DFT results

Compound, Space group, Case, Method, Result
Mg2Zn2S3Se, P3m1, -, optB88-vdW, computed direct band gap 2.054 eV
Ga3Al2As3Sb2, I-4m2, "(100) surface, 4.2 Å film", SCAN, ionization potential (IP) 5.2 eV